According to r2SCAN meta-GGA, Cu1 Mn1 Zr6 (I4/mmm) has a shear modulus of 38.4 GPa, a Young's modulus of 101 GPa, a Poisson ratio of 0.32, a density of 6.74 g/cm³, a hydrostatic bulk modulus of 95.3 GPa and a universal anisotropy index of 0.68. At the r2SCAN meta-GGA level, Gd2 O14 S1 Te4 (P-1) shows a shear modulus of 25.3 GPa, a Young's modulus of 64.8 GPa, a Poisson ratio of 0.28, a density of 5.79 g/cm³, a hydrostatic bulk modulus of 46.9 GPa and a universal anisotropy index of 1.6. At the r2SCAN meta-GGA level, Al1 Mg1 Rh4 Sc2 (P4/mmm) shows a shear modulus of 76.7 GPa, a Young's modulus of 198 GPa, a Poisson ratio of 0.29, a density of 7.55 g/cm³, a hydrostatic bulk modulus of 158 GPa and a universal anisotropy index of 0.02. At the r2SCAN meta-GGA level, Au1 Cu6 Si1 (Amm2) shows a shear modulus of 44.8 GPa, a Young's modulus of 123 GPa, a Poisson ratio of 0.37, a density of 10.2 g/cm³, a hydrostatic bulk modulus of 161 GPa and a universal anisotropy index of 1.6.